Calculated properties

Task: estimate the PBE result for the (001) surface plane of Hf₂ZrC₃ [Immm, no. 71] (19.6 Å thick film).
Answer: DOS near EF (about ±0.2 eV) 0.275 states/eV per atom

Task: estimate the r2SCAN+D3(BJ) result for the (112̄0) surface plane of Mg₂SSe [P3m1, no. 156] (8.3 Å thick film).
Answer: CBM depth below vacuum 3.0 eV

Q: What does r2SCAN+D3(BJ)-ATM give for the (11-20) surface of Cu2AlGaO4 [P-3m1] (7.4 Å film)?
A: The CBM depth below vacuum is 3.4 eV.

Q: What does rev-vdW-DF2 give for a sheet of TiCrCl6 [C2] (1 layer)?
A: The formation energy from the elements is -1.5 eV atom⁻¹.

Q: What does LDA give for ZrTi2C [P63/mmc]?
A: The formation energy from the elements is -0.5 eV atom⁻¹.

Task: estimate the PET-OMat-S (machine-learned potential) result for the (001) surface plane of RuCoSi₂ [P2₁, no. 4] (9.1 Å thick film).
Answer: surface energy γ 1.9 J m-2

Q: What does PBEsol give for the (112̄0) surface plane of KBiS₂ [R3̄m, no. 166] (8.2 Å thick film)?
A: The surface energy γ is 0.4 J m-2.

Q: What does r2SCAN give for the (100) surface plane of Ni₂MnGa [I4/mmm, no. 139] (7.5 Å thick film)?
A: The calculated bandgap is 0.0 eV.
Experiment gives bulk Ni2MnGa (phase not stated) a band gap of 0 eV (metallic, no gap).

Q: What does SevenNet-l3i5 (machine-learned potential) give for MgCdInGa₃O₈ [R3m, no. 160]?
A: The formation energy from the elements is -1.8 eV atom⁻¹.

Q: What does PBEsol give for the (001) surface plane of γ-SnF₂ (10.3 Å thick film)?
A: The CBM depth below vacuum is 2.6 eV.

Task: estimate the PBEsol result for a neutral vacant N site in willemite-II Si₃N₄ (supercell size: 56 atoms).
Answer: calculated maximum gap around the Fermi energy 2.155 eV and calculated energy gap between occupied and unoccupied states 0.000 eV
Experiment gives undoped Si3N4 (amorphous) a band gap of 5.0 eV (298 K).

Task: estimate the optB88-vdW result for the (110) surface of TiTaC2 [P4/mmm] (13.3 Å film) (remark: doubtful: it includes the strain energy of another functional's geometry).
Answer: surface energy γ 1.9 J m-2